Calculated properties

Ti3C2Ge (P63/mmc), Nb substituting for Ti (6-fold site), 1 in 24 by PET-OMat-S (machine-learned potential) -> ΔE_sub 0.48 eV
SiC (R-3m), P substituting for Si, 1 in 14 by DFT-LDA -> ΔE_sub 0.69 eV
Li2TaNbO6 (R3), palladium-on-lithium substitution (site 2 of 2), 1 out of 8 by DFT (PBEsol) -> ΔE_sub 5.38 eV
Cd3Hg3Se2Te4 (P1), Au substituting for Hg (site 1 of 3), 1 in 6 by DFT (r2SCAN) -> ΔE_sub 0.70 eV
YSc2InN4 (I-4m2), lead-on-scandium substitution (site 2 of 2), 1 out of 8 by MACE-MPA-0 (machine-learned potential) -> ΔE_sub 6.40 eV
MgZn3S3Te (P3m1), antimony-on-tellurium substitution, 1 out of 4 by MACE-MPA-0 (machine-learned potential) -> ΔE_sub 1.25 eV
GaAl5P3As3 (P1), selenium-on-arsenic substitution (site 2 of 3), 1 out of 6 by rSCAN (remark: doubtful: it includes the strain energy of another functional's geometry) -> ΔE_sub 0.57 eV
In3Al2P2As3 (Cm), germanium-on-indium substitution (next to 1 As and 3 P), 1 out of 9 by PET-OMat-S+D3(BJ) (machine-learned potential) -> ΔE_sub 0.80 eV
Cu2ZnSnS4 (I-4), Sb substituting for Sn, 1 in 4 by PET-MAD-S 1.6 (machine-learned potential) -> ΔE_sub 1.36 eV
CuRh2Se4 (I41/amd), arsenic-on-selenium substitution, 1 out of 16 by DFT (r2SCAN) -> ΔE_sub 0.44 eV
Zn5Se2Te3 (Cm), indium-on-zinc substitution (site 1 of 5), 1 out of 15 by PET-MAD-S 1.6 (machine-learned potential) -> ΔE_sub 0.60 eV
γ-germanium nitride, indium-on-germanium substitution (4-fold site), 1 out of 12 by PBE+rVV10L (remark: doubtful: it includes the strain energy of another functional's geometry) -> ΔE_sub 2.08 eV
GeSi5 (P-1), carbon-on-germanium substitution, 1 out of 4 by DFT-LDA (remark: doubtful: it includes the strain energy of another functional's geometry) -> ΔE_sub 1.66 eV
In4CN3 (Pm-3m), arsenic-on-carbon substitution, 1 out of 4 by DFT (PBEsol) -> ΔE_sub -0.91 eV
Ba3P (P-31m), strontium-on-barium substitution, 1 out of 18 by DFT (r2SCAN) -> ΔE_sub 0.05 eV
TiTaNb2C2 (P3m1), V substituting for Ta, 1 in 4 by PET-MAD-S 1.6 (machine-learned potential) -> ΔE_sub 0.48 eV
Pd (palladium), aluminum on a lattice site, 1 out of 27 by DFT (PBEsol) -> ΔE_sub -2.96 eV
GaP (gallium phosphide) (P3m1), silicon-on-gallium substitution, +0.75% biaxial strain in the (0001) plane, 1/18 doping by DFT (PBE) (remark: doubtful) -> ΔE_sub 1.25 eV
GeSi5N8 (I-4), bismuth-on-silicon substitution (site 2 of 2), 1 out of 10 by MACE-MPA-0 (machine-learned potential) -> ΔE_sub 5.27 eV
Al4P3As (R3m), gallium-on-aluminum substitution (site 3 of 4), 1 out of 16 by SevenNet-l3i5 (machine-learned potential) -> ΔE_sub 0.45 eV
Al8Se7S (Pm), I substituting for Se (site 5 of 7), 1 in 14 by DFT-LDA (remark: doubtful: it includes the strain energy of another functional's geometry) -> ΔE_sub 1.11 eV
wurtzite aluminum arsenide (P63mc), tellurium-on-arsenic substitution, 1 out of 18 by AM05 (remark: doubtful: it includes the strain energy of another functional's geometry) -> ΔE_sub 1.18 eV
ScAlN2 (R-3m), Si substituting for Al, 1 in 8 by DFT-LDA (remark: doubtful: it includes the strain energy of another functional's geometry) -> ΔE_sub 1.21 eV
Hf4CN3 (Pm-3m), sulfur-on-nitrogen substitution, 1 out of 12 by MACE-MPA-0 (machine-learned potential) -> ΔE_sub 2.35 eV
Ti2Pt2SiGe (P-4m2), iridium-on-platinum substitution, 1 out of 8 by PET-OMat-S (machine-learned potential) -> ΔE_sub 0.25 eV
Sn2S3Se (Ima2), iron-on-tin substitution (next to 5 S and 1 Se), 1 out of 8 by DFT (PBE) -> ΔE_sub 0.68 eV
Sn2Si3C2Ge3 (Cm), indium-on-tin substitution (3-fold site), 1 out of 6 by r2SCAN+SOC (remark: doubtful: it includes the strain energy of another functional's geometry) -> ΔE_sub -0.48 eV
Ca4AlBi (P4mm), sodium-on-calcium substitution (5-fold site), 1 out of 16 by DFT (PBE) -> ΔE_sub 0.53 eV
ZnGa2S4 (zinc thiogallate), indium-on-zinc substitution in a sheet, 1 out of 4 by DFT (PBEsol) (remark: doubtful) -> ΔE_sub 0.73 eV
BeZnO2 (P3m1), Al substituting for Zn, 1 in 9 by DFT (PBE) -> ΔE_sub -2.09 eV
Ge7Si5 (R3), aluminum-on-silicon substitution (site 1 of 5), 1 out of 10 by DFT (r2SCAN) -> ΔE_sub 0.45 eV
LuScPt2Bi2 (R3m), silver-on-platinum substitution (next to 4 Bi, 3 Lu and 1 Sc), 1 out of 8 by optB88-vdW (remark: doubtful: it includes the strain energy of another functional's geometry) -> ΔE_sub 2.17 eV